Computed values

We ran DD-PBE0 on HSE06 geometries on Ge on Si's site in β-Si3N4 (P63/m) (charge -1, spin 1/2, about Cs symmetry, nucleus: N with 2 Si at 1.70 Å and 1 Ge at 1.88 Å, 1.88 Å from the atom with the most spin) (remark: this charge is never the stable one) and found that its isotropic hyperfine parameter A_iso of ¹⁴N is 20.4 MHz, its ¹⁴N anisotropic hyperfine constant b (A∥ = a + 2b) is 1.37 MHz, its ¹⁴N nuclear quadrupole coupling constant is -2.51 MHz and its atomic spin population (Voronoi partitioning) is 0.033 electrons.
We ran HSE06 hybrid DFT on Ni on Ga's site in wurtzite GaN (P63mc) (charge -1, spin 1, about C1 symmetry, nucleus: N with 3 Ga at 1.90 to 1.92 Å and 1 Ni at 2.01 Å, 2.01 Å from the atom with the most spin, the higher in isotropic coupling's size of 2 such) and found that its isotropic hyperfine parameter A_iso of ¹⁴N is 8.43 MHz, its ¹⁴N anisotropic hyperfine constant b (A∥ = a + 2b) is 1.76 MHz, its ¹⁴N nuclear quadrupole coupling constant is -0.82 MHz, its η_EFG is 0.28, its atomic spin population (Voronoi partitioning) is 0.063 electrons and its spin-up minus spin-down s occupation in the atom's PAW sphere is 0.006 electrons.